| Crystal | Space group | System | Functional | Remark | Magnetic moment [μ_B/atom] |
|---|---|---|---|---|---|
| MnPd5Bi | P4/mmm | spins up-up-down | DFT (r2SCAN) | - | 0.2 |
| NbCo2 | P63/mmc | -4.5% biaxial strain in the (10-10) plane | DFT (PBEsol) | - | 0.3 |
| Hf2CrSi2 | C2/m | spins ferromagnetic | MS1 | - | 0.3 |
| tetragonal VAl₂ | I4/mmm, no. 139 | - | DFT (LDA) | not the ground state | 0.0 |
| tetragonal CrMnPt₆ | P4/mmm, no. 123 | -1% biaxial strain parallel to (110) | DFT (PBEsol) | - | 0.8 |
| Ni2In-type MnFeGe | P63/mmc | +3% uniaxial strain along [1-100] | BEEF-vdW | - | 1.5 |
| cubic UBi | Pm3̄m, no. 221 | - | DFT (r2SCAN) | - | 1.5 |
| orthorhombic ReFe₂Si₃ | Cmmm, no. 65 | same cell size and shape as MnFe₂Si₃ | vdW-DF2 | - | 0.5 |